Simulation summary

Task: estimate the DFT (LDA) result for hafnium molybdenum nitride (HfMo₃N₄) (space group Pm3̄m) (on the lattice of HfTi3N4).
Answer: computed energy band gap 0.0 eV